Task: estimate the WC result for NiSi2 [Fm-3m] (-1.5% biaxial strain in the (001) plane).
Answer: density of states within about 0.2 eV of the Fermi level 0.293 states/eV per atom, mean Fermi velocity 6.641 10⁵ m/s and mean in-plane stress, positive in tension -2.060 GPa

Q: What does AM05 give for Mg3PdGa3Sn2 [P-62m, #189] (remark: doubtful: it includes the strain energy of another functional's geometry)?
A: The formation energy is -0.26 eV/atom.

Task: estimate the DFT-PBEsol result for W4NiRhAl6 [P-3m1, #164].
Answer: formation energy -0.30 eV/atom

Task: estimate the DFT-PBEsol result for MoIr7 [P-6m2, #187].
Answer: formation energy -0.12 eV/atom